First-principles data

Q: What does r²SCAN+rVV10 give for AgCl6Cs2Ru [Fm-3m, cubic]?
A: The density is 4.37 g/cm³, the formation energy ΔEcp relative to the most competing phases is 2 meV per atom and the cohesive energy Ec is 3.40 eV/atom.

Task: estimate the r2SCAN result for Au3Li2Mn4 [Amm2, orthorhombic].
Answer: density 9.76 g/cm³, cohesive energy Ec 3.26 eV/atom and DOS at EF 0.277 per eV per atom

Task: estimate the HSE06 result for Rb(ClO4)Ne [Cmcm].
Answer: calculated E_gap 7.5 eV

Q: What does r2SCAN give for FeGeO6Ra2 [P2_1, monoclinic]?
A: The volume is 18 Å³/atom.

Q: What does r²SCAN+D4 give for BrN3S4 [P2_1/m, monoclinic]?
A: The density is 2.26 g/cm³.

Q: What does HSE06 give for zinc-blende BeS [F-43m]?
A: The calculated minimum direct band gap is 6.81 eV, the density is 2.38 g/cm³ and the formation energy ΔEcp relative to the most competing phases is -1197 meV per atom.
Experimentally, it has a density of 2.36 g/cm³ (ZnS type).

Task: estimate the HSEsol result for BiCs2Li [Cmcm, orthorhombic].
Answer: calculated E_gap 1.1 eV

Task: estimate the r2SCAN result for Rb2NbBr6Cl [Fd-3m].
Answer: E_form -1.4 eV/atom